Simulation summary

| Compound | Case | Functional | Remark | V$_{top}$ − V$_{bottom}$ (mean electrostatic potential at each layer's atoms) [mV] |
|---|---|---|---|---|
| parallel-aligned van der Waals bilayer of WSi$_2$N$_4$ with an AbBcBbA bottom layer and a BcCaCcB top layer | biaxial strain ε = -2%, site order: bottom to top, uppercase = anion | rev-vdW-DF2 with spin-orbit coupling | not checked against measurements | 107.7 |